Calculated properties

* Sn4Si4C5Ge3 in P3m1, at 6 GPa: LDA V/N 15.5 A^3/atom
* Mg3In2N4 in C2/c: PBE ⟨d⟩ from the In site to its 4 NNs 2.225 Å
* Al2CuTa in I4/mmm: PBEsol electronic density of states near the Fermi level (within about 0.2 eV) 1.135 states/eV per atom, average Fermi velocity 2.709 10⁵ m/s
* Zr2AlAgO6 in P4/mmm, on the lattice of AgAlTi2O6: PBE (remark: doubtful: the average over energy may be far from the value at the Fermi level itself, and can even change the other way) electronic density of states near the Fermi level (within about 0.2 eV) 0.163 states/eV per atom
* TiO2(B) in C2/m, +1.5% biaxial strain in the (001) plane: PET-OMat-S (machine-learned potential) strain energy 5.536 meV per atom, mean in-plane stress (negative in compression) 4.729 GPa
* ordered W0.5Mo0.5Te2, nanosheet, -0.75% biaxial strain in its plane: PBEsol mean nearest-neighbour distance 2.717 Å, distance between the outermost atomic planes 4.150 Å, shortest bond length from Mo to its first coordination sphere 2.680 Å, longest Mo–X distance (X = first-shell neighbor) 2.815 Å
* HfIr2NiSi4 in Pm, -0.8% biaxial strain in the (010) plane: PET-MAD-S 1.6 (machine-learned potential) strain energy 1.506 meV per atom, mean in-plane stress (negative in compression) -2.004 GPa
* D03 NiFe3, at 3 GPa: r2SCAN total magnetic moment per atom 2.28 Bohr magnetons per atom